Simulation summary

| formula | case | method | remark | Bader charge of Mo (ground state) [e] | Bader charge of Mo (with the core hole, counting its charge) [e] |
|---|---|---|---|---|---|
| Mo(110) with half a monolayer of O adsorbed at three-fold hollows in a (2×1) pattern | surface Mo atom (bonded to H, O and 10 Mo, and to As of the adsorbate; 1.1 Å below the adsorbate-free surface's top heavy atom; one of 2 alike) beside reacted AsH3 (split into AsH (on Mo) and 2 × H (on Mo)), coverage 0.89 × 10¹⁴ cm⁻² | r2SCAN on r2SCAN+rVV10 geometries | other products may be lower | 0.59 | 0.11 |